r2SCAN predicts that the (021) surface of yttrium scandium oxide YSc$_4$O [No. 63] has a vacuum work function of 3.05 eV.

r2SCAN predicts that the Ti-Nb-Sn compound Ti$_2$NbSn [No. 131] has a ratio of the two largest principal plasma energies (smaller/larger) of 0.96, a planar-surface α$_s$ of 41 %, a daylight transmittance at a film thickness of 10 nm of 24 %, a localised surface plasmon Q factor (−ε$_1$/ε$_2$) for 633 nm light of 0.16, a reflectivity at 633 nm of 58 % and a polarization-dependent reflectance difference (633 nm) of 12 points.

r2SCAN gives the lanthanum aluminum germanide La$_2$Al$_2$Ge [No. 63] a V/N of 25.9 Å³/atom.

r2SCAN gives Ti3SiO8 [P-43m] a V/N of 9.0 Å³/atom.